DFT results

Task: estimate the MEAM (force field) result for B2 CoFe in Pm-3m (-3.6% biaxial strain in the (001) plane, other dimensions held).
Answer: lowest optical phonon frequency at Γ (imaginary shown as negative) 323.9 cm⁻¹

Task: estimate the DFT-PBE result for InAlPAs in P3m1.
Answer: lowest optical phonon frequency at Γ (imaginary shown as negative) 66.03 cm⁻¹

Q: What does DFT-PBE give for Al8P3As2Sb3 in P3m1 (remark: doubtful: the gap is so narrow that the bands may be crossed or inverted)?
A: The computed E_gap is 0.09 eV.

Task: estimate the SevenNet-l3i5 (machine-learned potential) result for epsilon-ZrH2.
Answer: compression modulus 140 GPa
In the lab, it shows a bulk modulus of 125 GPa.

Task: estimate the HSE03 result for Mg2SiGeO6 in Cm.
Answer: computed lowest direct bandgap 5.357 eV

Task: estimate the DFT-PBEsol result for GaScN2 in P-4m2.
Answer: E − E(P-6m2) -4.08 meV/atom

Task: estimate the PET-OMAD-S (machine-learned potential) result for Al2CS in R3m (uniaxially strained by +1% along [1-100], zero transverse strain).
Answer: lowest optical phonon frequency at Γ (imaginary shown as negative) 146.2 cm⁻¹

Q: What does DFT-PBE give for TiSiC2 in P3m1?
A: The lattice parameter a is 3.213 angstrom, the c lattice constant is 10.59 angstrom, the ρ is 3.507 g/cm3 and the mean nearest-neighbour distance is 1.942 angstrom.